- orthorhombic AlHfTi4 [Cmmm, #65]: r2SCAN spectral reflectance R(λ) at 450 nm 53 %, spectral reflectance R(λ) at 550 nm 56 %, spectral reflectance R(λ) at 633 nm 58 %, spectral reflectance R(λ) at 650 nm 58 %
- SrCo2AsP [I4mm]: r2SCAN spectral reflectance R(λ) at 450 nm 33 %, spectral reflectance R(λ) at 550 nm 43 %, spectral reflectance R(λ) at 633 nm 43 %, spectral reflectance R(λ) at 650 nm 44 %
- tetragonal In5LaRh [P4/mmm, #123]: r2SCAN spectral reflectance R(λ) at 450 nm 58 %, spectral reflectance R(λ) at 550 nm 62 %, spectral reflectance R(λ) at 633 nm 61 %, spectral reflectance R(λ) at 650 nm 61 %
- rhombohedral Ca2Pd3Pt6Sr [R-3m, #166]: r2SCAN spectral reflectance R(λ) at 450 nm 56 %, spectral reflectance R(λ) at 550 nm 65 %, spectral reflectance R(λ) at 633 nm 64 %, spectral reflectance R(λ) at 650 nm 64 %
- hexagonal NiSb2Zr2 [P63/mmc, #194]: r2SCAN spectral reflectance R(λ) at 450 nm 46 %, spectral reflectance R(λ) at 550 nm 49 %, spectral reflectance R(λ) at 633 nm 47 %, spectral reflectance R(λ) at 650 nm 47 %
- monoclinic Ba2MgSn3 [Cm, #8]: r2SCAN spectral reflectance R(λ) at 450 nm 47 %, spectral reflectance R(λ) at 550 nm 46 %, spectral reflectance R(λ) at 633 nm 44 %, spectral reflectance R(λ) at 650 nm 43 %
- orthorhombic Rh3ScY2 [Cmmm, #65]: r2SCAN spectral reflectance R(λ) at 450 nm 29 %, spectral reflectance R(λ) at 550 nm 45 %, spectral reflectance R(λ) at 633 nm 53 %, spectral reflectance R(λ) at 650 nm 55 %
- YNi4Pt [F-43m]: r2SCAN spectral reflectance R(λ) at 450 nm 61 %, spectral reflectance R(λ) at 550 nm 61 %, spectral reflectance R(λ) at 633 nm 62 %, spectral reflectance R(λ) at 650 nm 63 %
- tetragonal Mo6VW [P4/mmm, #123]: r2SCAN spectral reflectance R(λ) at 450 nm 58 %, spectral reflectance R(λ) at 550 nm 58 %, spectral reflectance R(λ) at 633 nm 61 %, spectral reflectance R(λ) at 650 nm 62 %
- monoclinic AlIn2 [C2/c, #15]: r2SCAN spectral reflectance R(λ) at 450 nm 89 %, spectral reflectance R(λ) at 550 nm 89 %, spectral reflectance R(λ) at 633 nm 89 %, spectral reflectance R(λ) at 650 nm 89 %
- Pr8B7Cl7 [P-1]: r2SCAN spectral reflectance R(λ) at 450 nm 31 %, spectral reflectance R(λ) at 550 nm 32 %, spectral reflectance R(λ) at 633 nm 35 %, spectral reflectance R(λ) at 650 nm 36 %
- YMgNi [P-62m]: r2SCAN spectral reflectance R(λ) at 450 nm 58 %, spectral reflectance R(λ) at 550 nm 63 %, spectral reflectance R(λ) at 633 nm 61 %, spectral reflectance R(λ) at 650 nm 61 %
- Nb2PdPt9 [P4/mmm]: r2SCAN spectral reflectance R(λ) at 450 nm 61 %, spectral reflectance R(λ) at 550 nm 63 %, spectral reflectance R(λ) at 633 nm 65 %, spectral reflectance R(λ) at 650 nm 65 %
- monoclinic Cu2Rb2Se4Zr [C2/m, #12]: r2SCAN+rVV10 spectral reflectance R(λ) at 450 nm 24 %, spectral reflectance R(λ) at 550 nm 28 %, spectral reflectance R(λ) at 633 nm 34 %, spectral reflectance R(λ) at 650 nm 35 %
- tetragonal IrNi2Sc5 [I4/mcm, #140]: r2SCAN spectral reflectance R(λ) at 450 nm 46 %, spectral reflectance R(λ) at 550 nm 49 %, spectral reflectance R(λ) at 633 nm 50 %, spectral reflectance R(λ) at 650 nm 50 %
- tetragonal AsCoNi [P4/nmm, #129]: r2SCAN spectral reflectance R(λ) at 450 nm 50 %, spectral reflectance R(λ) at 550 nm 54 %, spectral reflectance R(λ) at 633 nm 58 %, spectral reflectance R(λ) at 650 nm 58 %